α-MoB₂, F dopant on a B site, 1/16 substitution | HSE06 | density of states within about 0.4 eV of the Fermi level: 0.331 states/eV per atom
Mg₂RhNiSb₂ (Ibam, #72) | HSE06 | computed band gap: 0.00 eV
KCuCl₂, film with its surfaces parallel to the (112̄0) planes, with a thickness of about 10 Å, orientation given in the ordered crystal's own axes | HISS | electron affinity: 1.63 eV
MoPt₂Si₃ (Pmc2₁, #26), Ir dopant on a Pt site (10-fold site), 1/8 substitution | HSE12s | density of states within about 0.4 eV of the Fermi level: 0.145 states/eV per atom
Sr₂CaIr (Pnma, #62), (010) surface, 9.7-Å-thick slab | optB88-vdW (remark: doubtful: the k-mesh, or the interpolation on it, may be too coarse) | work function: 2.54 eV
Zn₄Al (R3̄m, #166) | MACE-MPA-0 (machine-learned potential) | volume: 15.5 Å³ per atom
MnAl12 (Im-3), Bi substituting for Mn, 1 in 4 | HSE06 | density of states within about 0.4 eV of the Fermi level: 0.312 states/eV per atom
YTi₂S₄I (P4/mmm, #123), (101) surface, 12.4-Å-thick slab | r2SCAN | surface energy: 0.27 J/m²
K2AsHF6 (P1), neutral F vacancy (site 5 of 6), 30-atom cell | DSH | computed widest gap near the Fermi level: 6.262 eV | computed gap between filled and empty levels: 6.262 eV | net spin moment of the cell: 1 μB | largest spin moment on one atom: 0.212 μB
TiGaF5 (C2/c) | SCAN0 | computed widest gap near the Fermi level: 3.574 eV | computed gap between filled and empty levels: 3.574 eV
Ti₃Pt₂PdZn₂Al (Amm2, #38), (010) surface, 12.8-Å-thick slab | PBEsol | density of states within about 0.2 eV of the Fermi level: 0.840 states/eV per atom
BaGa2O4 (Ama2), Ge substituting for Ga, 1 in 12 | PBEsol | lattice constant a: 8.828 Å | lattice constant b: 9.302 Å | lattice constant c: 5.353 Å | mean distance from the doped site to its 4 nearest neighbours: 1.782 Å | change in volume per atom: 0.623 %